Computed values

When Bi at the Te position (Bi(Te)) (next to 6 Ge) in Ge2SbAlTe5 [No. 156] (1 in 20) is calculated with revTPSS (remark: doubtful: it includes the strain energy of another functional's geometry), the substitution energy is 1.0 eV.